Computed values

At the r2SCAN with spin–orbit coupling level, negative charge carriers (e⁻) in calcium indate (space group Cmcm, orthorhombic) shows a S (900 K, doping 1e+18 cm⁻³) of -469 μV/K, a S (900 K, doping 1e+19 cm⁻³) of -274 μV/K and a S (900 K, doping 1e+20 cm⁻³) of -109 μV/K.

According to r2SCAN with spin–orbit coupling, free holes in AgScS2O8 (space group C2/m, monoclinic) (remark: The holes are so heavy that they may hop rather than move in bands, which the calculation assumes) has a S (900 K, doping 1e+18 cm⁻³) of 798 μV/K, a S (900 K, doping 1e+19 cm⁻³) of 599 μV/K, a S (900 K, doping 1e+20 cm⁻³) of 400 μV/K and a S (900 K, doping 1e+21 cm⁻³) of 196 μV/K.

According to r2SCAN with spin–orbit coupling, electrons in Mg3Nb6O11 (space group P-3m1) (remark: The undoped crystal's own electrons and holes change the coefficient by 10 μV/K or more up to 10¹⁹ per cm³ at 600 K and up to 10²⁰ at 900 K, and the second set's often at heavier doping and lower temperature too. Those values hang on the gap, and on giving electrons and holes the same relaxation time. r2SCAN usually makes a gap too narrow. HSE06 gives these bands a gap of 1.20 eV) has a S (900 K, doping 1e+18 cm⁻³) of -53 μV/K, a S (900 K, doping 1e+19 cm⁻³) of -100 μV/K, a S (900 K, doping 1e+20 cm⁻³) of -277 μV/K and a S (900 K, doping 1e+21 cm⁻³) of -146 μV/K.

According to r2SCAN with spin–orbit coupling, holes in K2PtBr4 (space group P4/mmm) (remark: The undoped crystal's own electrons and holes change the coefficient by 10 μV/K or more up to 10¹⁸ per cm³ at 900 K, and the second set's often at heavier doping and lower temperature too. Those values hang on the gap, and on giving electrons and holes the same relaxation time. r2SCAN usually makes a gap too narrow. HSE06 gives these bands a gap of 2.53 eV) has a S (900 K, doping 1e+18 cm⁻³) of 752 μV/K, a S (900 K, doping 1e+19 cm⁻³) of 592 μV/K, a S (900 K, doping 1e+20 cm⁻³) of 394 μV/K and a S (900 K, doping 1e+21 cm⁻³) of 195 μV/K.